compound & space group & method & remark & highest phonon wavenumber at q = 0 (without LO–TO splitting) [cm⁻¹] \\
\hline
TaVCSe$_2$ & P3m1, trigonal & rVV10 & without LO-TO splitting & 559 \\
Co$_2$Ir$_3$ & R$\bar{3}$m, rhombohedral & DFT (PBEsol) & without LO-TO splitting & 281 \\